Computed values

According to GGA-PBEsol, migration of Ag along a Σ3 [1-10](111) symmetric tilt grain boundary in fcc-Cu (remark: the same calculation in r2SCAN missed its lab check) has a Q along [1-10] (formation + migration) of 1.90 eV, a Q along [11-2] (formation + migration) of 1.90 eV, a change in diffusion activation energy from bulk to boundary (direction of lowest activation energy) of -0.02 eV and an activation energy in the easiest direction minus the bulk value, plus the segregation energy of -0.02 eV. At the RPBE level, Si diffusion in bulk Ru (remark: the same calculation in r2SCAN missed its lab check) shows an activation enthalpy of diffusion, including any defect formation enthalpy of 4.02 eV.